DFT results

Q: What does LDA give for a Zr-on-Ti substitution (Zr_{Ti}) in a sheet of titanium dichloride (TiCl2) (substitution level 1/12)?
A: The electron affinity is 3.5 eV.

Q: What does HSE06 give for the Os1 Ru1 Te4(110) surface (space group P2/m, monoclinic) (9.6 Å thick film)?
A: The electron affinity is 4.0 eV.

Task: estimate the PBEsol result for a (100) slab of copper niobate (CuNb2O6) (space group P-1, triclinic) (3.6 Å thick film) (remark: not the ground state).
Answer: electron affinity 5.6 eV

Q: What does r2SCAN give for Se substituting for S (next to 1 Sb) in a sheet of SbS2 (1 in 20)?
A: The electron affinity is 3.3 eV.